Calculated properties

formula & system & theory & remark & result \\
\hline
neutral W atom interacting with a neutral Re atom in vacuum & CM-frame energies, classical scattering off the repulsive wall of the lowest electronic state found & scalar-relativistic r²SCAN & not checked against measurements & momentum-transfer cross section (at 100 eV) 4.97 Å²; momentum-transfer cross section (at 300 eV) 3.46 Å²; momentum-transfer cross section (at 1000 eV) 2.13 Å²; momentum-transfer cross section (at 3000 eV) 1.27 Å² \\
neutral Ti atom interacting with a neutral Hg atom in vacuum & CM-frame energies, classical scattering off the repulsive wall of the lowest electronic state found & scalar-relativistic MP2 & not checked against measurements & momentum-transfer cross section (at 100 eV) 4.60 Å² \\
neutral Tc atom interacting with a neutral Sn atom in vacuum & CM-frame energies, classical scattering off the repulsive wall of the lowest electronic state found & scalar-relativistic PBE0 & not checked against measurements & momentum-transfer cross section (at 100 eV) 5.30 Å²; momentum-transfer cross section (at 300 eV) 3.36 Å²; momentum-transfer cross section (at 1000 eV) 1.87 Å²; momentum-transfer cross section (at 3000 eV) 1.03 Å² \\
neutral F atom interacting with a neutral Sn atom in vacuum & CM-frame energies, classical scattering off the repulsive wall of the lowest electronic state found & scalar-relativistic r²SCAN & not checked against measurements & momentum-transfer cross section (at 100 eV) 3.23 Å²; momentum-transfer cross section (at 300 eV) 1.92 Å²; momentum-transfer cross section (at 1000 eV) 0.947 Å²; momentum-transfer cross section (at 3000 eV) 0.439 Å² \\
neutral O atom interacting with a neutral Ti atom in vacuum & CM-frame energies, classical scattering off the repulsive wall of the lowest electronic state found & scalar-relativistic ωB97M-V & not checked against measurements & momentum-transfer cross section (at 100 eV) 1.98 Å²; momentum-transfer cross section (at 300 eV) 1.20 Å²; momentum-transfer cross section (at 1000 eV) 0.573 Å²; momentum-transfer cross section (at 3000 eV) 0.233 Å² \\
an isolated pair of neutral Li and Cu atoms & lowest electronic state found, classical scattering by the repulsive part of the potential, by centre-of-mass energy & scalar-relativistic ωB97M-V & not checked against measurements & momentum-transfer cross section (at 100 eV) 1.48 Å²; momentum-transfer cross section (at 300 eV) 0.756 Å²; momentum-transfer cross section (at 1000 eV) 0.307 Å²; momentum-transfer cross section (at 3000 eV) 0.119 Å² \\
neutral S atom interacting with a neutral Rb atom in vacuum & CM-frame energies, classical scattering off the repulsive wall of the lowest electronic state found & scalar-relativistic PBE0 & not checked against measurements & momentum-transfer cross section (at 100 eV) 4.05 Å²; momentum-transfer cross section (at 300 eV) 2.37 Å²; momentum-transfer cross section (at 1000 eV) 1.13 Å²; momentum-transfer cross section (at 3000 eV) 0.533 Å² \\
neutral Sr atom interacting with a neutral Tc atom in vacuum & CM-frame energies, classical scattering off the repulsive wall of the lowest electronic state found & scalar-relativistic MP2 & not checked against measurements; less sure, as one determinant describes the pair poorly; far from CCSD(T), as second order isn't enough & momentum-transfer cross section (at 100 eV) 4.65 Å²; momentum-transfer cross section (at 300 eV) 3.03 Å²; momentum-transfer cross section (at 1000 eV) 1.69 Å²; momentum-transfer cross section (at 3000 eV) 0.877 Å² \\
neutral Co atom interacting with a neutral I atom in vacuum & CM-frame energies, classical scattering off the repulsive wall of the lowest electronic state found & scalar-relativistic MP2 & not checked against measurements & momentum-transfer cross section (at 100 eV) 4.33 Å² \\
an isolated pair of neutral Cl and Cu atoms & lowest electronic state found, classical scattering by the repulsive part of the potential, by centre-of-mass energy & scalar-relativistic LDA & not checked against measurements & momentum-transfer cross section (at 100 eV) 2.94 Å²; momentum-transfer cross section (at 300 eV) 1.79 Å²; momentum-transfer cross section (at 1000 eV) 0.959 Å²; momentum-transfer cross section (at 3000 eV) 0.458 Å² \\
neutral Mo atom interacting with a neutral Pd atom in vacuum & CM-frame energies, classical scattering off the repulsive wall of the lowest electronic state found & scalar-relativistic LDA & not checked against measurements & momentum-transfer cross section (at 100 eV) 4.55 Å²; momentum-transfer cross section (at 300 eV) 3.03 Å²; momentum-transfer cross section (at 1000 eV) 1.79 Å²; momentum-transfer cross section (at 3000 eV) 0.966 Å² \\
neutral La atom interacting with a neutral Tl atom in vacuum & CM-frame energies, classical scattering off the repulsive wall of the lowest electronic state found & scalar-relativistic MP2 & not checked against measurements; less sure, as one determinant describes the pair poorly & momentum-transfer cross section (at 1000 eV) 2.35 Å²; momentum-transfer cross section (at 3000 eV) 1.32 Å² \\